DFT results

formula, space group, case, theory, remark, result, expt.
Cd3Se2Te, "Cmc21, no. 36", "Vac_Te[0], 36-atom supercell, referenced to the pure elements", PBEsol, -, ΔEf 2.59 eV, -
HfTi3N4Cl4, Cmm2, "sheet, 1 layer", PBE+D3(BJ), doubtful, ionisation energy 6.55 eV, -
PbGe, F-43m, "(110) surface, 6.8 Å film", PBE, -, N(E) within ~0.2 eV of EF 0.429 states/eV per atom, -
Sn3N4, I41/amd, "In substituting for Sn (6-fold site), 1 in 12", B3LYP, -, calculated maximum bandgap in the neighbourhood of the Fermi energy 1.119 eV; calculated ε(lowest unoccupied) − ε(highest occupied) 0.000 eV, "undoped Sn3N4 (γ, spinel, Fd-3m): band gap 1.55 eV"
HfZrO4, Pc, -, r2SCAN, -, calculated maximum bandgap in the neighbourhood of the Fermi energy 4.318 eV; calculated ε(lowest unoccupied) − ε(highest occupied) 4.318 eV, -
GaAl2Sb3, -, "(11-20) film, about 9 Å thick ({110} on the underlying cubic axes)", r2SCAN, -, electron affinity 4.09 eV, -
ordered Mg0.5Cd0.5Se (110), "I-42d, no. 122", 6.4 Å slab, PBE0@PBE, -, "calculated direct gap Eg,dir 3.652 eV", -
BaPbTiSnO6, "F-43m, no. 216", -, MS2, doubtful, electron band mass 0.69 m0, -
rock-salt ScN (001), -, 6.7 Å slab, PBEsol, -, electron affinity 3.47 eV, -
LuN, "Fm-3m, no. 225", -, HSE06@PBE, doubtful: a single step from semilocal orbitals may not be sound here, calculated VBM–CBM gap 0.98 eV, band gap 1.6 eV (rock-salt)
Ti2VPt, "Fm-3m, no. 225", "Va_Pt[0], 32 atoms/cell", RPBE, -, N(E) within ~0.4 eV of EF 0.959 states/eV per atom; spin polarization near the Fermi level -44.39 %; net magnetic moment of the simulation cell (spin only) 10.32 Bohr magnetons; maximum local spin moment 1.728 Bohr magnetons, -
ZnSn3O4, I4mm, "sheet, 2 layers", B3LYP, doubtful, ionisation energy 5.76 eV, -
InLiO (110), "P4/mmm, no. 123", 8.3 Å slab, WC, -, N(E) within ~0.2 eV of EF 0.157 states/eV per atom, -
ordered W0.25Mo0.75Se0.25S0.25Te1.5, "Pm, no. 6", -, LDA, -, mh* (harmonic average over directions) 1.592 m0, -
HfN (10-10), "P63/mmc, no. 194", 10.9 Å slab, PBEsol, doubtful: it includes the strain energy of another functional's geometry, surface energy γ 2.45 J/m2, -
In2AlAs2Sb (010), "Imm2, no. 44", 4.3 Å slab, SevenNet-0+D3(BJ) (machine-learned potential), -, surface energy γ 0.55 J/m2, -
rock-salt ZrN (110), "Fm-3m, no. 225", 4.8 Å slab, PBE, -, N(E) within ~0.2 eV of EF 0.589 states/eV per atom, -
PtSeTe, P3m1, "(11-20) surface, 5.9 Å film", PBE, -, N(E) within ~0.2 eV of EF 0.331 states/eV per atom, -
ordered Mg0.2Zn0.8S0.2Se0.8 (11-20), "R3m, no. 160", 8.0 Å slab, r2SCAN, -, "calculated direct gap Eg,dir 2.708 eV", -
Na2ZnSnO4 (010), "C2/m, no. 12", 6.3 Å slab, PBEsol+D3, -, electron affinity 3.53 eV, -
ordered CuGa0.5Al0.5O2, "P-3m1, no. 164", "Vac_Al[0], 32 atoms/cell", PBE+U+D3, -, net magnetic moment of the simulation cell (spin only) 2.999 Bohr magnetons; maximum local spin moment 0.214 Bohr magnetons, -
ordered Hf0.5Ti0.5C, "R-3m, no. 166", "H_i[0], 28-atom supercell, referenced to the pure elements", r2SCAN, -, ΔEf 0.66 eV, -
ordered Sn0.3125Ge0.6875, "Pmm2, no. 25", "Vac_Sn[0] (site 1 of 3), 32-atom simulation cell, Sn-rich chemical potentials", PBEsol, -, ΔEf 2.32 eV, -
W2MoGeSi5, Fmm2, "neutral Si vacancy (next to 3 Ge, 3 Mo, 2 Si and 2 W), 27-atom cell", PBEsol, -, N(E) within ~0.4 eV of EF 0.349 states/eV per atom, -